First-principles data

compound; system; functional; remark; result
amorphous SiO2 surface at a coverage of 4.1 OH per nm²; "C atom (in a molecule with no bond to the surface; bonded to 3 H and N; one of 4 alike) of intact adsorbed Zr(NEtMe)4, coverage 0.69 per nm²"; PBEsol ΔSCF on r2SCAN+rVV10 geometries; "not checked against measurements; one small patch, and a learned potential made the glass; the surface is metastable, as it has a lower form; at best metastable, as a reacted form is lower"; ΔBE C 1s vs. isolated Zr(NEtMe)4 molecule (C bonded to 3 H and N, 4-atom average) 0.22 eV
a-HfO2 with F coverage of 6.7 nm⁻²; "C atom (bonded to 3 H and In; C-In 2.14 Å) of intact adsorbed InMe3, coverage 0.84 per nm²"; HSE06 ΔSCF on r2SCAN+rVV10 geometries; "not checked against measurements; one small patch, and a learned potential made the glass; the surface is metastable, as it has a lower form"; C 1s core-level shift relative to C bonded to 3 H and In in gas-phase InMe3 -0.48 eV